Simulation summary

compound  symmetry  system  functional  remark  result  experimental value
clean (110) surface of RuAl  -  Cl atom (bonded to Al and 2 Ru of the surface; one of 2 alike) of reacted SiMe2Cl2 (split into C2H6Si (on Ru) and 2 × Cl (on Al and Ru)), coverage 1.00 per nm²  r²SCAN ΔSCF on r²SCAN+rVV10 geometries  its lab check passed, but had no case like this; other products may be lower  Cl 2p3/2 binding energy (referenced to the Fermi level, calibrated to one measured line) 198.83 eV  -
Fe(C₂H₄NO₂)₂(H₂O)₂⁺ (aq)  -  octahedral, sextet, ligand bound by 2 amine N and 2 carboxyl O; ligand, in any protonation state: glycinate  ωB97M-V/SMD//B3LYP-D4 with 12 explicit outer waters  -  total IAO charge on the outer water molecules 0.29 e  -
AlN (101̄0) face with all top aluminum sites singly occupied by NH₂ and all top nitrogen sites singly occupied by hydrogen  -  F atom (in F5W; bonded to W) of the adsorbed product of the step N-H* + WF6 → N-WF5* + HF, coverage 1.08 per nm²  PBEsol ΔSCF on r²SCAN+rVV10 geometries  not checked against measurements; the product may have lower forms  F 1s core-level shift with respect to W-bound F in gaseous WF₆ -5.99 eV  -
reaction Ta((CH3)3CNH)(NH)* → Ta((CH3)3CNH2)N* on N-terminated ε-TaN(10-11)  -  -  RPBE//rev-vdW-DF2  this method puts whole depositions too far uphill  surface reaction energy ΔE, each adsorbate in its own cell 0.23 eV  -
Ge dangling bond with mixed back-bonding (two Si, one Ge) near SiO₂-covered relaxed Si₀.₅Ge₀.₅(001)  -  0.5 Å into the Si0.5Ge0.5 from interface 2, total charge 0, reaction: Ge• + H2 → Ge-H + H  LC-ωPBE + transition-state theory with a kT/h prefactor  one path at one site in one model; the released atom ends up bonded, not free; the same calculation in HSE06 missed its lab check  decadic logarithm of the forward rate constant in 1/s, corrected for zero-point energy, at 125 °C -3.3; decadic logarithm of the forward rate constant in 1/s, corrected for zero-point energy, at 400 °C 3.6  -
(243) Rh surface  Fm3̄m  unreconstructed, vicinal to (111)  GGA-PBEsol  not checked against measurements  work function 4.92 eV  Rh (Fm-3m): work function 4.98 eV (thermionic)
O vacancy near the interface of SiO₂ on the polar faces of GaN  -  4.4 Å into the amorphous SiO2 from interface 1, the Ga face, (0001), of GaN against SiO2, at a site bonded to 2 Si  r²SCAN  one site in one model; one charge is only metastable; the defect moves or rebonds away from this site; a nearby site is lower; a lower state of another sort isn't counted; not converged with the cell's size; the same calculation in HSE06 missed its lab check  E(+2/+1) − EV, with EV of GaN 5.47 eV  -
dried amorphous SiO2, with strained, exposed Si and 1.4 free OH per nm²  -  C atom (bonded to 3 H and O) of intact adsorbed SiMe3(OMe), coverage 0.69 per nm²  PBEsol ΔSCF on r²SCAN+rVV10 geometries  not checked against measurements; one small patch, and a learned potential made the glass; the surface is metastable, as it has a lower form  core-level C 1s binding-energy shift (relative to C bonded to 3 H and O in gaseous SiMe3(OMe)) 0.98 eV  -
gas-phase abstraction Pt(MeCp)(CH3)3 + CH3 → Pt(cyclo[C(CH2)CHCHCHCH])(CH3)3 + CH4  -  -  transition-state theory with Eckart tunneling on PBE0-D3(BJ)//ωB97X-D3(BJ)  not checked against measurements  decadic logarithm of the reaction rate constant in cm³ per molecule per second at 100 °C in the high-pressure limit -16.2; decadic logarithm of the reaction rate constant in cm³ per molecule per second at 200 °C in the high-pressure limit -15.7; decadic logarithm of the reaction rate constant in cm³ per molecule per second at 300 °C in the high-pressure limit -15.3; decadic logarithm of the reaction rate constant in cm³ per molecule per second at 400 °C in the high-pressure limit -15.0  -
oxygen vacancy with incorporated hydrogen near the interface between amorphous HfO₂ and the amorphous SiO₂ beneath it  -  0.3 Å into the amorphous HfO2 from interface 1  HSE  one site in one model; a metastable level; the passivant doesn't stay bonded at the defect; includes a wider rearrangement of the stack; this method missed its lab check  defect level (+3/+2) above EV of a-HfO₂ 5.38 eV  -
N at the coincidence interface of Ru(0001) with N-terminated wurtzite AlN(000-1)  -  one solute atom per 0.76 nm², matched at 4:3 surface cells, rotated by 30°, AlN strained by 0.5% and 0.5%  r²SCAN  not checked against measurements; an idealized interface, with no sites tried inside the AlN  energy change on moving the solute from an interstitial site in bulk Ru to the most stable segregation site -0.63 eV  -
Re  P6₃/mmc  one hydrogen atom captured by a single vacancy, H next to 3 Re  r²SCAN  -  H vibrational energy ħω (lowest of three modes, frozen host lattice) 124 meV; second-lowest of the three local vibrational mode energies of H (host atoms fixed) 124 meV; energy of the highest of the three local vibrational modes of H in a frozen host lattice 148 meV  -
electron-induced heterolytic cleavage POI₂ → POI⁺ + I⁻ in the gas phase  -  -  B2GP-PLYP-D3(BJ)//ωB97X-D3(BJ)  not checked against measurements  thermochemical reaction threshold ΔE(0 K) 7.30 eV  -
Si(100) 2×1 with both atoms of every dimer bearing one F  -  etch step (*Si)2(*SiF)Si• + CF4(g) → (*Si)2(*SiF)SiF + CF3(g) (the dangling bond taking F from CF4), 1.18 nm² cell  r²SCAN+rVV10  -  interatomic Si-F distance in the activated complex (bond made by the reaction) 1.92 Å; interatomic F-C distance in the activated complex (bond cleaved by the reaction) 1.72 Å; lower bound on the imaginary frequency of the transition state 629 1/cm  -
reaction [TaO(OH)₃(H₂O)₂] + C₂H₄O₃ ⇌ [Ta(C₂H₂O₃)(OH)₃(H₂O)] + 2 H₂O in aqueous solution  -  ligand, in any protonation state: glycolate  PBE0-D3(BJ)/SMD//B3LYP-D4 with 12 explicit outer waters  not checked against measurements, and ωB97M-V/SMD's mean absolute error on binding constants is 1.8 log units  base-10 logarithm of the equilibrium constant at 25 °C 7.5  -
fluorosilicate glass (SiOF) with 7% F (modelled as Si36F8O68)  -  one HCl molecule, at one cell's lowest site, centred 2.9 Å from the nearest atom of the undisturbed glass, closest contact H to F 2.32 Å, at rest  r²SCAN+rVV10  the glass is a bond-switching model  guest harm. vib. freq. (highest, glass fixed) 2890 1/cm; guest harm. vib. freq. (2nd highest, glass fixed) 240 1/cm; 3rd highest harmonic vibrational wavenumber of the guest in the rigid glass 160 1/cm; 4th highest harmonic frequency from the guest-only partial Hessian 100 1/cm; 5th highest harmonic frequency from the guest-only partial Hessian 70 1/cm; 6th highest harmonic frequency from the guest-only partial Hessian 40 1/cm  -
clean Ge(001)-(2×1) surface  -  neutral Si atom on Ge's site, 1.28 nm² cell  r²SCAN+rVV10  -  d_avg of the Si–host bonds with Si in atomic layer 6 2.41 Å; mean length of the Si atom's bonds to the host (in the ninth atomic layer) 2.41 Å  -
amorphous Si₄O₅N₂ network  -  reaction Si-O + H2O → Si-OH + H-O of one molecule with one Si-O bond, at one 1.62 Å bond picked as typical, with the attacked Si bonded to 4 O, and the leaving O to 2 Si at an angle of 128° to the bond  r²SCAN+rVV10  this method missed its lab check on reaction energies; a learned potential made the glass; other bonds change too  energy of reaction from the separated gas molecule and glass, negative when energetically favored 0.51 eV  -
amorphous oxide with a metal composition of In:Ga:Zn = 3:1:1  -  O atom (bonded to 2 In, 1 Ga and 1 Zn; 3.16 Å from the defect) at interstitial H (charge -1; as a hydroxyl; nearest metals Zn at 2.5 Å, Ga at 2.5 Å, Zn at 2.5 Å, In at 2.6 Å and In at 2.8 Å)  r²SCAN  not checked against measurements; a learned potential made the glass; it may ionize in a larger cell; metals trap two of the electrons, and in HSE06 such forms are almost never as stable as charge +1; includes a lasting rearrangement of the glass; without the cell's charged background, about 0.2 eV higher per unit of positive charge; with the core hole its sign may differ  O 1s binding energy shift in the initial-state approximation, relative to the O mean in the pristine film 0.59 eV; O 1s BE shift (initial state only, same atom, defective minus pristine) 0.41 eV  -
the gas-phase reaction AlH(CH3)Br → Al(CH3) + HBr  -  -  transition-state theory on CCSD(T)//PBE0-D3(BJ) with Lindemann falloff  the same calculation in ωB97M-V missed its lab check on main-group rates  base-10 logarithm of the reaction rate constant in s⁻¹ at 300 °C in N₂ at 100 Pa -12.5  -
free pair of neutral niobium and indium atoms  -  lowest electronic state found, relative to the separate atoms  scalar-relativistic ωB97M-V  not checked against measurements  interaction energy at a separation of 1.4 Å 45.35 eV; interaction energy at a separation of 1.5 Å 30.53 eV; interaction energy at a separation of 1.6 Å 20.53 eV; interaction energy at a separation of 1.8 Å 9.008 eV; interaction energy at a separation of 2 Å 3.484 eV; interaction energy at a separation of 2.2 Å 0.509 eV  -
the gas-phase ligand exchange Ni(CH2CHCH2)Cp + AlI3 → NiCpI + Al(CH2CHCH2)I2  -  -  collision-limit rate theory on PBE0-D3(BJ)//ωB97X-D3(BJ)  not checked against measurements; no saddle was found, and the real rate may be far lower; needs a change of spin, so may be far slower  log₁₀ k∞ at 100 °C (upper limit, triplet PES, k∞ in cm³ molec⁻¹ s⁻¹) -11.6; log₁₀ k∞ at 200 °C (upper limit, triplet PES, k∞ in cm³ molec⁻¹ s⁻¹) -10.9; log₁₀ k∞ at 300 °C (upper limit, triplet PES, k∞ in cm³ molec⁻¹ s⁻¹) -10.4; log₁₀ k∞ at 400 °C (upper limit, triplet PES, k∞ in cm³ molec⁻¹ s⁻¹) -10.1  -
the aqueous conversion of [Zn(C3H3NS)(H2O)5]²⁺ (octahedral, singlet, ligand bound by 1 ring N) to [Zn(C3H3NS)(H2O)4]²⁺ (trigonal bipyramidal, singlet, ligand bound by 1 ring N)  -  balanced by liquid water; ligand, in any protonation state: thiazole  ωB97M-V/SMD//B3LYP-D4 with no outer waters  not checked against measurements  ΔG° at 25 °C 11.4 kJ/mol  -
the reaction CH3CH(CH3)OH* → CH3CH(CH2)OH* + H* on Co(0001)  -  -  rev-vdW-DF2  -  transition-state C–H bond length for the bond being broken 1.54 Å; magnitude of the TS imaginary frequency with the slab atoms held fixed 923 1/cm; net QTAIM charge on the adsorbate in the transition state -0.22 e; E_ZPE(TS) − E_ZPE(IS) -0.15 eV  -
bare Cu(111) slab  -  reaction [C6H6N]* + HfCpCl3 → Cl* + [C6H6N]Hf(C5H5)Cl2 (HfCpCl3 = trichloro(cyclopentadienyl)hafnium) at a full inhibitor layer of aniline (bound by aniline → C6H6N* + ½ H2; 5.4 per nm²), less one molecule per cell,, 1.48 nm² cell  optB88-vdW//r²SCAN+rVV10  not checked against measurements; a lower path may exist  ΔETS (vs. separated reactants) 2.03 eV; transition-state energy relative to the adsorbed state 2.75 eV  -
Ru(cod)(CO)2 adsorbed on Ru(0001)  -  cod: 1,5-cyclooctadiene  rev-vdW-DF2  -  shortest Ru_ads–Ru_surf distance 2.62 Å; minimum adsorbate–surface C–Ru distance 2.10 Å; minimum adsorbate–surface O–Ru distance 2.15 Å; longest Ru-C bond length in the adsorbate 2.28 Å; r_max(C–C), adsorbate-internal bonds 1.54 Å; longest C-O bond length in the adsorbate 1.27 Å  -
OH-terminated α-Al₂O₃(0001) with a bridging-OH coverage of 15.3 per nm²  -  reaction O-AlEt2* + H2O → O-AlEt(OH)* + C2H6 (co-reactant's ligand exchange; following O-H* + AlEt3 → O-AlEt2* + C2H6; the grafted Al is bonded to one O and one OH of the surface), 1.37 nm² cell  transition-state theory on RPBE//r²SCAN+rVV10  r2SCAN+rVV10 missed its lab check on barriers  log10 of the gas-surface reaction rate in s⁻¹ per free site at a reactant gas pressure of 1 Torr and 100 °C -7.5; log10 of the gas-surface reaction rate in s⁻¹ per free site at a reactant gas pressure of 1 Torr and 200 °C -5.5; log10 of the gas-surface reaction rate in s⁻¹ per free site at a reactant gas pressure of 1 Torr and 300 °C -4.2; log10 of the gas-surface reaction rate in s⁻¹ per free site at a reactant gas pressure of 1 Torr and 400 °C -3.2; log10 of the rate constant in s⁻¹ from the adsorbed state at 100 °C -0.1; log10 of the rate constant in s⁻¹ from the adsorbed state at 200 °C 2.5  -
Si₃N₄ (amorphous, 4.3 NH₂ + 4.3 NH per nm²)  -  Hf atom (in Br3Hf; bonded to 3 Br, and to 2 N of the surface) of reacted HfBr4 (split into Br3Hf (on N) and Br (on Si)), coverage 0.86 per nm²  r²SCAN+rVV10  one small patch, and a learned potential made the glass; the surface is metastable, as it has a lower form; other products may be lower  minimum Hf–Br bond length 2.48 Å; maximum bond distance r_max(Hf–Br) 2.54 Å; smallest r(Hf–N) to a substrate atom 2.16 Å; largest Hf(adsorbate)–N(surface) bond distance 2.23 Å; height above the topmost non-hydrogen atom of the adsorbate-free surface 0.5 Å  -
low-density amorphous structure of InGaZnO₄ at 5.53 grams per cubic centimetre  -  O atom (bonded to 2 In, 1 Ga and 1 Zn at 1.88 to 2.41 Å), defect-free, quenched sample 3  HSE06 on r²SCAN geometries  such values missed their lab check; a learned potential made the glass  ¹⁷O quadrupole coupling constant (C_Q) 3.05 MHz  -
non-crystalline Ga-Zn oxide of metal composition Ga:Zn = 2:1  -  O atom (bonded to 3 Ga; 3.65 Å from the defect) at interstitial H (charge +1; as a hydroxyl; nearest metals Ga at 2.4 Å, Zn at 2.5 Å, Zn at 2.5 Å, Ga at 2.7 Å and Ga at 2.8 Å)  HSE06 on r²SCAN geometries  such values missed their lab check; a learned potential made the glass  ¹⁷O quadrupole coupling constant (C_Q) 4.78 MHz  -
decomposition of surface-bound Ir(cyclo-CCHCHCHCH) to adsorbed Ir and adsorbed cyclo-CCHCHCHCH on iridium (111)  -  -  harmonic transition-state theory on optB88-vdW//rev-vdW-DF2  the same calculation in rev-vdW-DF2 missed its lab check on barriers  log₁₀ of the forward rate constant kf (s⁻¹) at 200 °C 3.9; log₁₀ of the forward rate constant kf (s⁻¹) at 300 °C 5.5; log₁₀ of the forward rate constant kf (s⁻¹) at 400 °C 6.7; log10 kb (s⁻¹ per site, unit coverages) at 300 °C 10.4  -
SiC  P6₃mc  one Ge atom replacing one Si atom at the (4,2)-type single Shockley SF on (0001), 6H polytype, Zhdanov numbers counted towards the Si face, charge 0  r²SCAN  -  Bader charge on Ge at the site closest to the fault plane 1.55 e; d_min(Ge–X) at the site nearest the fault plane, X = any neighboring atom 1.953 Å; net atomic charge of Ge from Bader analysis, far from the fault 1.54 e; Ge nearest-neighbour distance far from the fault plane 1.955 Å; defect relaxation volume away from the fault, in the bulk-like region 3.0 Å^3  -